Computed values

Ti2O(PO4)2 (C2/m)
functional: r2SCAN
bulk modulus B0: 104 GPa